According to PBE, a neutral N_i center in ordered Sc0.75Al0.25N (I4/mmm, no. 139) (32-atom simulation cell) has a largest host-atom relaxation distance of 0.606 Å.
At the PBEsol level, a neutral V_Ga center in gallium niobate (Pmc2_1, no. 26) (24-atom simulation cell) (remark: doubtful) shows a largest host-atom relaxation distance of 1.625 Å.
At the r2SCAN level, a neutral F interstitial in InGaAl2O6 (P1) (30-atom cell) shows a largest host-atom relaxation distance of 0.914 Å.
At the PBE level, a neutral V_Pb center (next to 1 C) in Pb3C2Ge (P3m1, no. 156) (24-atom simulation cell) shows a largest host-atom relaxation distance of 0.770 Å.
According to PBEsol, a neutral B_i center in Zr3CN2 (P-3m1, no. 164) (24-atom simulation cell) has a largest host-atom relaxation distance of 0.459 Å.
According to PBE, a neutral Li_i center in ordered Hf0.5Ti0.5O2 (P-42_1m, no. 113) (24-atom simulation cell) has a largest host-atom relaxation distance of 0.129 Å.
According to PBE, a neutral In_i center in indium antimonide-I (32-atom simulation cell) has a largest host-atom relaxation distance of 2.779 Å.
According to PBEsol, a neutral Sb_i center in aluminum antimonide (Cmc2_1, no. 36) (biaxially strained by +0.5% in the (11-20) plane, cell of 32 atoms) has a largest host-atom relaxation distance of 1.611 Å.